Compound; Symmetry; Method; Result
Sr2FeInO5; Cmc21, orthorhombic; r2SCAN+U; "elastic tensor component C11 241 GPa; elastic tensor component C12 84.2 GPa; elastic tensor component C13 64.5 GPa; elastic tensor component C22 179 GPa; elastic tensor component C23 71.4 GPa; elastic tensor component C33 140 GPa"
Na2CuO2; Immm; r2SCAN+U; "shortest Cu–O bond length 1.97 angstrom; shortest Na–O bond length 2.30 angstrom"
Mg17Zn11Si; Cm, monoclinic; r²SCAN; "Vzz(Si) -0.70 ×10²¹ V/m²; silicon electric field gradient (EFG) asymmetry parameter 0.46"
Ag4OF2; I4/mmm, tetragonal; r²SCAN; "PDOS(EF) of silver 4d orbitals per eV per atom of Ag 0.082; PDOS(EF) of oxygen 2p orbitals per eV per atom of O 0.16; PDOS(EF) of fluorine 2p orbitals per eV per atom of F 0.029"